ordered Na0.5Li0.5CaCl3 [R3], 1/1 superlattice / MACE-MPA-0 (machine-learned potential) / Voigt–Reuss–Hill shear modulus: 11.58 GPa / isotropic Young's modulus in the Voigt–Reuss–Hill (VRH) scheme: 29.97 GPa / highest zone-center phonon frequency of the computed cell: 241.4 cm^-1 / Poisson's ratio (Voigt–Reuss–Hill average): 0.294 / longitudinal wave speed cL in a polycrystal: 4.358 km/s / polycrystalline transverse sound velocity: 2.353 km/s
AlGaB2N3Sb [R3m], 2/2 superlattice / rev-vdW-DF2 (remark: doubtful: differences from other cells or methods may come from unequal k-meshes, smearings or other settings) / near-Fermi-level density of states (DOS, window half-width ≈ 0.4 eV): 0.114 states/eV per atom
ordered Zr0.5Ti0.5Ir2Cu [P4/mmm], 2/2 superlattice / MS-PBEl (remark: doubtful: the average over energy may be far from the value at the Fermi level itself, and can even change the other way) / near-Fermi-level density of states (DOS, window half-width ≈ 0.4 eV): 0.719 states/eV per atom
PdRhAl4 [P4/nmm], 2/2 superlattice / DFT-HSE06 / computed VBM–CBM gap: 0.00 eV
Ba2Sr2SbBiO [I4mm], 1 + 1 superlattice / DFT-HSE06 / ρ: 5.423 g/cm3 / average nearest-neighbor distance: 2.880 angstrom / cell parameter a: 5.148 angstrom / lattice constant c: 18.41 angstrom / average nearest-neighbor distance for barium atoms: 2.620 angstrom / average nearest-neighbor distance for strontium atoms: 2.843 angstrom
ordered In0.5Ga0.5VO4 [P-1], 2/2 superlattice / PET-MAD-S 1.6 (machine-learned potential) / cell volume per atom: 10.5 Å³/atom
CrWMn2O8 [Amm2], 1/1 superlattice / mTASK / maximum atom-resolved spin moment: 4.521 μB
ordered Mg0.5Zn0.5S [P3m1], 2/2 superlattice / DFT-r2SCAN / electron effective mass: 0.23 m_0
TaNi3Al2 [P4/mmm] / r2SCAN-L (remark: doubtful: it includes the strain energy of another functional's geometry) / ΔHf: -0.50 eV/atom
IrGe [Pnma] / DFT-HSE06 / near-Fermi-level density of states (DOS, window half-width ≈ 0.4 eV): 0.379 states/eV per atom
TaSe2, ultrathin sheet / vdW-DF3-opt2 / computed VBM–CBM gap: 0.00 eV
MgGeAs2 [I-42d] / DFT (LDA) (remark: doubtful: it includes the strain energy of another functional's geometry) / ΔHf: -0.24 eV/atom
TaPd [P4/nmm] / revTPSS / computed VBM–CBM gap: 0.00 eV
SbRh3 [Pm-3m] / DFT-PBEsol / cell volume per atom: 14.9 Å³/atom
Rh2PtTi2Al2 [R3m], 1/1 superlattice / HISS+SOC (remark: doubtful) / electron effective mass: 1.51 m_0
Mn2Ga2Se5, ultrathin sheet, untwisted bilayer, Se over a subsurface Se site of the other layer / r2SCAN+rVV10 / cell parameter a: 3.865 angstrom / average nearest-neighbor distance: 2.471 angstrom / z_max − z_min of the atomic positions: 28.73 angstrom / interlayer separation d (center to center): 15.97 angstrom